Simulation summary

With r²SCAN, we obtain for Pu4Ge3 [I-43d] an incompressibility of 66 GPa.
With r²SCAN, we obtain for NaSbS2 [P1] an incompressibility of 22 GPa.
Calculations on LuCu2O4 [I41/a] with r²SCAN+U+rVV10 yield an incompressibility of 188 GPa.
Calculations on ZrWMn [Imma] with r²SCAN yield an incompressibility of 170 GPa.
With r²SCAN, we obtain for SmTa26BC26 [P-3m1] an incompressibility of 325 GPa.
With r²SCAN, we obtain for RbMgBi [P4/nmm] an incompressibility of 20 GPa.
Calculations on CuAl7Ta16O48 [Cmmm] with r²SCAN yield an incompressibility of 243 GPa.
Calculations on NiSi3P4 [I-42m] with r²SCAN yield an incompressibility of 116 GPa.
With r²SCAN, we obtain for Y6Hf12Ga4N9 [C2/m] an incompressibility of 157 GPa.
With r²SCAN, we obtain for CsPt5Ga8 [P4/mmm] an incompressibility of 50 GPa.
With r²SCAN, we obtain for Mn2Fe2NiBi4 [C2/m] an incompressibility of 51 GPa.
With r²SCAN+rVV10, we obtain for K5LiIn2NHS5 [Cc] an incompressibility of 24 GPa.
With r²SCAN, we obtain for ThCu2In [Fm-3m] an incompressibility of 103 GPa.
Calculations on Na2Mo3Te4 [P-1] with r²SCAN yield an incompressibility of 26 GPa.
Calculations on Hf2TaW2C5 [P3m1] with r²SCAN yield an incompressibility of 320 GPa.
Calculations on Ti2Ag2Al [I4/mmm] with r²SCAN yield an incompressibility of 104 GPa.
Calculations on ThCr2Si2-type SrCo2Si2 with r²SCAN yield an incompressibility of 82 GPa.
Calculations on NiPd5 [P4/nmm] with r²SCAN yield an incompressibility of 187 GPa.
With r²SCAN+rVV10, we obtain for PbBi30TcSe40S8 [P1] an incompressibility of 30 GPa.
Calculations on Rb2Zn3Sn2S8 [C2] with r²SCAN yield an incompressibility of 42 GPa.
Calculations on V5W4S [Cmcm] with GGA-PBEsol yield an incompressibility of 247 GPa.
Calculations on Y4GaTe3 [Cmcm] with r²SCAN yield an incompressibility of 63 GPa.
With r²SCAN, we obtain for Ca7Zn4Ge6 [Cmmm] an incompressibility of 53 GPa.
Calculations on TiV2O6 [P4_2/mnm] with r²SCAN+U yield an incompressibility of 254 GPa.